First-principles data

[MACE-MPA-0 (machine-learned potential)] triclinic Ti4Ir3 in P-1, triclinic (remark: doubtful): Hill shear modulus = 37.11 GPa, Young's modulus E in the Hill approximation = 104.6 GPa, polycrystalline Poisson's ratio ν (Hill average) = 0.409, longitudinal sound velocity v_l (polycrystalline) = 4.471 km/s, aggregate shear-wave velocity V_S = 1.754 km/s, Debye temperature (elastic) = 239.4 K
[MACE-MPA-0 (machine-learned potential)] orthorhombic Fe4CoNi3B4 in Amm2, orthorhombic: Hill shear modulus = 120.2 GPa, Young's modulus E in the Hill approximation = 307.2 GPa, ω_max(Γ) of the simulation cell = 501.8 cm-1, mixing energy relative to Co5Ni3B4 and Fe5Ni3B4 in the Amm2 structure = -5.627 meV per atom, polycrystalline Poisson's ratio ν (Hill average) = 0.277, longitudinal sound velocity v_l (polycrystalline) = 7.071 km/s
[EAM (force field)] rhombohedral PtNi3 in R-3m, rhombohedral: Hill shear modulus = 70.12 GPa, Young's modulus E in the Hill approximation = 189.4 GPa, single-crystal elastic constant C11 = 263.0 GPa, single-crystal elastic constant C12 = 185.1 GPa, single-crystal elastic constant C44 = 103.9 GPa, polycrystalline Poisson's ratio ν (Hill average) = 0.350
[GGA-PBEsol] trigonal CsLiTeCl6 in P312, trigonal: Hill shear modulus = 5.50 GPa, Young's modulus E in the Hill approximation = 14.60 GPa, single-crystal elastic constant C11 = 23.29 GPa, single-crystal elastic constant C12 = 10.78 GPa, single-crystal elastic constant C13 = 10.27 GPa, single-crystal elastic constant C33 = 18.54 GPa
[r²SCAN] TaNbO5 in Cm (remark: doubtful: it relaxed to a cell whose proportions differ from the given one's by over 8%): Hill shear modulus = 24.42 GPa, Young's modulus E in the Hill approximation = 64.99 GPa, mixing energy relative to Ta2O5 and Nb2O5 in the C2/m structure = 2.013 meV per atom, polycrystalline Poisson's ratio ν (Hill average) = 0.331, longitudinal sound velocity v_l (polycrystalline) = 4.459 km/s, aggregate shear-wave velocity V_S = 2.242 km/s
[GGA-PBEsol] orthorhombic La4PdPtN4 in Cmmm, orthorhombic: Hill shear modulus = 57.10 GPa, Young's modulus E in the Hill approximation = 148.7 GPa, ω_max(Γ) of the simulation cell = 559.4 cm-1, mixing energy relative to La2PtN2 and La2PdN2 in the I4/mmm structure = -1.005 meV per atom, polycrystalline Poisson's ratio ν (Hill average) = 0.302, longitudinal sound velocity v_l (polycrystalline) = 4.795 km/s
[PET-OMat-S (machine-learned potential)] IrFe3Ru5 in Imm2: Hill shear modulus = 158.5 GPa, Young's modulus E in the Hill approximation = 377.0 GPa, ω_max(Γ) of the simulation cell = 256.9 cm-1, mixing energy relative to IrRu8 and IrFe8 in the I4/mmm structure = 14.56 meV per atom, polycrystalline Poisson's ratio ν (Hill average) = 0.189, longitudinal sound velocity v_l (polycrystalline) = 5.750 km/s
[PET-MAD-S 1.6 (machine-learned potential)] monoclinic Ga5Al2N5AsP in Cm, monoclinic: Hill shear modulus = 81.13 GPa, Young's modulus E in the Hill approximation = 204.8 GPa, ω_max(Γ) of the simulation cell = 692.7 cm-1, mixing energy relative to Ga5Al2N5P2 and Ga5Al2N5As2 in the Cm structure = 1.810 meV per atom, polycrystalline Poisson's ratio ν (Hill average) = 0.262, calculated Vickers hardness (empirical relation) = 12.25 GPa